Task: estimate the PBEsol result for a (100) slab of MnYSi in P4/nmm, #129 (film thickness 9.7 Å).
Answer: average distance from each atom to its closest neighbor 2.514 angstrom, film thickness t from the outermost nuclear positions 7.793 angstrom and shortest interatomic distance 2.316 angstrom

Task: estimate the LDA result for a (11-20) slab of WRuN2 in P3m1, #156 (film thickness 5.6 Å).
Answer: average distance from each atom to its closest neighbor 1.954 angstrom, film thickness t from the outermost nuclear positions 4.305 angstrom and shortest interatomic distance 1.912 angstrom

Task: estimate the PBEsol result for a (100) slab of Co2CaP2 in I4/mmm, #139 (film thickness 5.7 Å).
Answer: average distance from each atom to its closest neighbor 2.280 angstrom, film thickness t from the outermost nuclear positions 4.407 angstrom and shortest interatomic distance 2.076 angstrom

Q: What does PBEsol give for a (101) slab of Mn2LaSi2 in I4/mmm, #139 (film thickness 3.7 Å)?
A: The average distance from each atom to its closest neighbor is 2.472 angstrom, the film thickness t from the outermost nuclear positions is 2.783 angstrom and the shortest interatomic distance is 2.323 angstrom.

Task: estimate the PBEsol result for the (010) surface of Ag3O4 in P21/c (9.2 Å film).
Answer: average distance from each atom to its closest neighbor 2.000 angstrom, film thickness t from the outermost nuclear positions 7.829 angstrom and shortest interatomic distance 1.974 angstrom

Task: estimate the PBEsol result for a (110) slab of fluorite-type CuAl2 (film thickness 10.1 Å).
Answer: average distance from each atom to its closest neighbor 2.468 angstrom, film thickness t from the outermost nuclear positions 8.082 angstrom and shortest interatomic distance 2.460 angstrom

Task: estimate the r2SCAN result for a (11-20) slab of cadmium tin arsenide in R-3m, #166 (film thickness 8.0 Å).
Answer: average distance from each atom to its closest neighbor 2.702 angstrom, film thickness t from the outermost nuclear positions 6.100 angstrom and shortest interatomic distance 2.685 angstrom

Q: What does PBE give for a (11-20) slab of MoNbN2 in P63/mmc, #194 (film thickness 4.3 Å)?
A: The average distance from each atom to its closest neighbor is 2.067 angstrom, the film thickness t from the outermost nuclear positions is 2.777 angstrom and the shortest interatomic distance is 2.019 angstrom.

Task: estimate the PBEsol result for a (010) slab of ordered BiSbSe1.5Te1.5 in C2/m, #12 (film thickness 6.3 Å).
Answer: average distance from each atom to its closest neighbor 2.739 angstrom, film thickness t from the outermost nuclear positions 4.321 angstrom and shortest interatomic distance 2.487 angstrom

Q: What does PBE give for a (11-20) slab of InTaS2 in P-6m2, #187 (film thickness 6.7 Å)?
A: The average distance from each atom to its closest neighbor is 2.527 angstrom, the film thickness t from the outermost nuclear positions is 5.103 angstrom and the shortest interatomic distance is 2.351 angstrom.

Q: What does PBE give for a (100) slab of ordered Sn0.5Ge0.5O2 in P-421m, #113 (film thickness 9.3 Å)?
A: The average distance from each atom to its closest neighbor is 1.915 angstrom, the film thickness t from the outermost nuclear positions is 9.133 angstrom and the shortest interatomic distance is 1.822 angstrom.

Q: What does PBE give for a (10-10) slab of zirconium nitride in P63/mmc, #194 (film thickness 11.1 Å)?
A: The average distance from each atom to its closest neighbor is 2.254 angstrom, the film thickness t from the outermost nuclear positions is 9.691 angstrom and the shortest interatomic distance is 2.208 angstrom.

Task: estimate the PBE result for a (100) slab of titanium orthosilicate in Cmmm, #65 (film thickness 15.7 Å).
Answer: average distance from each atom to its closest neighbor 1.805 angstrom, film thickness t from the outermost nuclear positions 15.17 angstrom and shortest interatomic distance 1.689 angstrom

Q: What does PBE give for the (110) surface of TiTaC2 in P4/mmm (6.6 Å film)?
A: The average distance from each atom to its closest neighbor is 2.147 angstrom, the film thickness t from the outermost nuclear positions is 4.522 angstrom and the shortest interatomic distance is 2.084 angstrom.

Task: estimate the PBEsol result for the (11-20) surface of NiPt in P-6m2 (6.7 Å film).
Answer: average distance from each atom to its closest neighbor 2.469 angstrom, film thickness t from the outermost nuclear positions 5.229 angstrom and shortest interatomic distance 2.384 angstrom

Task: estimate the PBE result for a (100) slab of ordered TaAs0.5P0.5 in Imm2, #44 (film thickness 10.1 Å).
Answer: average distance from each atom to its closest neighbor 2.508 angstrom, film thickness t from the outermost nuclear positions 8.888 angstrom and shortest interatomic distance 2.371 angstrom